Computed values

crystal	space group	theory	result	experiment
Cu2SrS2	I4/mmm	r2SCAN, Reuss's bound at 300 K	bulk modulus in the Reuss approximation at T = 300 K from the r2SCAN meta-GGA 69.7 GPa	-
Ti3N2H2	R-3m	phonons alone in r2SCAN, at 300 K	r2SCAN electron mean free path at 300 K 6.8 nm	-
Zn3SbBr3	Pmm2	hybrid DFT (HSE06)	computed smallest direct gap 1.49 eV	-
Rb2UTiO6	R3m	DFT (r2SCAN)	net magnetization 0.00 Bohr magnetons per atom	-
YSr2SbO6	R-3	DFT (r2SCAN)	ε_s 22.6	YSr2SbO6 (tetragonal): static permittivity = 10.9 (at 1 MHz)
Zn2RhMn	Fm-3m	DFT (r2SCAN)	formation energy from the elements -0.37 eV/atom	-
hafnium monosilicide	Cmcm	DFT (r2SCAN)	current spin polarization (I_maj − I_min)/(I_maj + I_min) 0.0 %	-
Cs2Ga18Se19	P-6	r2SCAN+rVV10	formation energy from the elements -0.73 eV/atom	-